Simulation summary

Q: What does HSE06 on r2SCAN+rVV10 geometries give for an unsupported (-101) nanosheet comprising 5 cationic layers of m-Hf0.5Zr0.5O2 (P21/c) (alternately stacked hafnium and zirconium planes, uncoated) (remark: this method missed its lab check; the k-mesh can miss a band edge)?
A: The ionisation energy (from the bulk band edge, face with the higher vacuum level) is 7.80 eV and the ionisation energy (from the bulk band edge, face with the lower vacuum level) is 7.76 eV.

Task: estimate the one-shot HSE06 on r2SCAN+rVV10 orbitals and geometries result for an antipolar Pbca ZrO2 (100) slab in vacuum (6 cation layers) (indexed with a = 10.1 Å, b = 5.3 Å, c = 5.1 Å, 1 × (O → 2 F) per 27 Å² surface cell on each side) (remark: not checked against measurements; the k-mesh can miss a band edge).
Answer: ionisation energy (mean of both faces) 9.74 eV, electron affinity (mean of both faces) 4.11 eV and calculated band gap (counting any surface states) 5.63 eV

Task: estimate the one-shot HSE06 on r2SCAN+rVV10 orbitals and geometries result for a T-phase (P42/nmc) HfO2 (001) film with 3 layers of metal ions and vacuum on both sides (orientation given in the axes of a 3.6 × 3.6 × 5.2 Å cell, both faces clean, constrained to its original symmetry) (remark: not checked against measurements; keeps its phase only while its symmetry is held; the k-mesh can miss a band edge).
Answer: ionisation energy (mean of both faces) 8.46 eV, electron affinity (mean of both faces) 2.90 eV and calculated band gap (counting any surface states) 5.57 eV

Task: estimate the one-shot HSE06 on r2SCAN+rVV10 orbitals and geometries result for a T-phase (P42/nmc) HfO2 (101) film with 6 layers of metal ions and vacuum on both sides (planes indexed in a 3.6 Å × 3.6 Å × 5.2 Å cell, no surface passivation, 2 substitutional Y (Hf site, 2nd cation layer) and 1 vacant O site per 45 Å² cell) (remark: not checked against measurements; the doped film is only metastable; the k-mesh can miss a band edge).
Answer: ionisation energy (face near the dopants) 6.76 eV, ionisation energy (far face) 7.90 eV, electron affinity (face near the dopants) 1.59 eV, electron affinity (far face) 2.74 eV and calculated band gap (counting any surface states) 5.17 eV

Q: What does r2SCAN+rVV10 give for a free-standing (110)-cut slab of CaF₂-type CeO2 (Fm-3m) containing 8 cation planes (HF adsorbed on both faces, 4 per 42 Å² on each) (remark: the same calculation in HSE06 missed its lab check; sensitive to the arrangement of H; the k-mesh can miss a band edge)?
A: The ionisation energy (from the bulk band edge, mean of both faces) is 7.67 eV.

Task: estimate the one-shot HSE06 on r2SCAN+rVV10 orbitals and geometries result for a free-standing (01-11) film of 6 cation layers cut from hexagonal (P-3m1) La2O3 (planes indexed in a 3.9 × 3.9 × 6.1 Å lattice, strained by -2% along both in-plane axes, bare surfaces) (remark: this method missed its lab check; the k-mesh can miss a band edge).
Answer: ionisation energy (from the bulk band edge, mean of both faces) 6.10 eV

Task: estimate the r2SCAN+rVV10 result for a free-standing rock-salt (Fm-3m) MgO(210) slab with 11 cation layers (no adsorbates) (remark: the same calculation in HSE06 missed its lab check; the k-mesh can miss a band edge).
Answer: ionisation energy (from the bulk band edge, mean of both faces) 5.68 eV

Q: What does r2SCAN+rVV10 give for a (100)-cut slab of alpha-PbO2-type SnO2 (Pbcn) with 10 cationic layers and vacuum on both sides (bare slab, Miller indices for a 4.7 × 5.7 × 5.2 Å cell) (remark: the same calculation in HSE06 missed its lab check; the k-mesh can miss a band edge)?
A: The ionisation energy (from the bulk band edge, mean of both faces) is 8.89 eV.

Q: What does one-shot HSE06 on r2SCAN+rVV10 orbitals and geometries give for an isolated slab of 2 cation layers cleaved from bulk α-Al2O3 (corundum, R-3c) along the (11-20) plane (bare slab, Miller indices for a 4.8 × 4.8 × 13.0 Å cell) (remark: this method missed its lab check; it may have no barrier to the lower form; only metastable; the k-mesh can miss a band edge)?
A: The ionisation energy (from the bulk band edge, mean of both faces) is 9.24 eV.

Q: What does HSE06 on r2SCAN+rVV10 geometries give for a substrate-free ultrathin film of anatase-type TiO2 (parent space group I41/amd, (110) orientation, 4 cation layers) (no adsorbates) (remark: this method missed its lab check; the k-mesh can miss a band edge)?
A: The ionisation energy (from the bulk band edge, mean of both faces) is 7.81 eV.

Q: What does one-shot HSE06 on r2SCAN+rVV10 orbitals and geometries give for free-standing wz-AlN(10-10) (bulk space group P6_3mc, thickness of 6 cation layers) (2×1 supercell, 1 H2O adsorbed on each surface per 31 Å² cell) (remark: not checked against measurements; sensitive to the arrangement of H; the k-mesh can miss a band edge)?
A: The ionisation energy (mean of both faces) is 5.00 eV, the electron affinity (mean of both faces) is 1.10 eV and the calculated band gap (counting any surface states) is 3.90 eV.